{"compound": "C₁₄H₄Se₁₂", "space_group": "P2₁", "method": "rev-vdW-DF2", "directional harmonic mean hole mass ⟨1/m_h*⟩⁻¹ [m0]": 1.049}
{"compound": "HgPbCaO₂Cl₂", "space_group": "Cm", "method": "AM05", "remark": "doubtful", "directional harmonic mean hole mass ⟨1/m_h*⟩⁻¹ [m0]": 1.691}
{"compound": "CuAgSbO3", "space_group": "Pc", "method": "HSE06", "remark": "doubtful", "directional harmonic mean hole mass ⟨1/m_h*⟩⁻¹ [m0]": 4.297}
{"compound": "Mg₇S₅Se₂", "space_group": "R3̄m", "system": "-2.4% biaxial strain in the (0001) plane, other dimensions held", "method": "PBEsol", "directional harmonic mean hole mass ⟨1/m_h*⟩⁻¹ [m0]": 0.489, "E(ε) − E(0) [meV/atom]": 12.76, "mean in-plane stress σ_∥ (positive = tensile) [GPa]": -4.906}
{"compound": "Ga₃BP₄", "space_group": "I4̄2m", "method": "PBEsol", "directional harmonic mean hole mass ⟨1/m_h*⟩⁻¹ [m0]": 0.251}
{"compound": "ordered AlP₀.₂Sb₀.₈", "space_group": "R3m", "system": "+1% biaxial strain in the (0001) plane", "method": "OFR2", "directional harmonic mean hole mass ⟨1/m_h*⟩⁻¹ [m0]": 0.216}
{"compound": "Cd3STe2", "space_group": "Imm2", "system": "-3% biaxial strain in the (001) plane, other dimensions held", "method": "SOGGA", "directional harmonic mean hole mass ⟨1/m_h*⟩⁻¹ [m0]": 0.167, "E(ε) − E(0) [meV/atom]": 20.33, "mean in-plane stress σ_∥ (positive = tensile) [GPa]": -3.564}
{"compound": "Bi₂ThLi₂", "space_group": "P3̄m1", "system": "at 1 GPa", "method": "r2SCAN+rVV10", "directional harmonic mean hole mass ⟨1/m_h*⟩⁻¹ [m0]": 0.278}
{"compound": "TaGaSrO₅", "space_group": "C2/c", "system": "+1.5% uniaxial strain along [010]", "method": "PBEsol", "directional harmonic mean hole mass ⟨1/m_h*⟩⁻¹ [m0]": 2.430, "E(ε) − E(0) [meV/atom]": 1.793, "stress along the uniaxial loading direction (positive for tension) [GPa]": 2.959}
{"compound": "Mg2BeCd2HgSe6", "space_group": "Pm", "method": "PBEsol", "directional harmonic mean hole mass ⟨1/m_h*⟩⁻¹ [m0]": 0.277}
{"compound": "ordered Cd₀.₇₅Mg₀.₂₅S₀.₂₅Se₀.₇₅", "space_group": "P3m1", "method": "r2SCAN", "directional harmonic mean hole mass ⟨1/m_h*⟩⁻¹ [m0]": 0.369, "isotropic shear modulus μ (Hill approximation) [GPa]": 15.91, "VRH Young's modulus [GPa]": 43.41, "elastic stiffness constant C11 [GPa]": 75.07, "elastic stiffness constant C12 [GPa]": 44.42}
{"compound": "PbBF₅", "space_group": "Pmn2₁", "method": "rSCAN", "directional harmonic mean hole mass ⟨1/m_h*⟩⁻¹ [m0]": 2.427}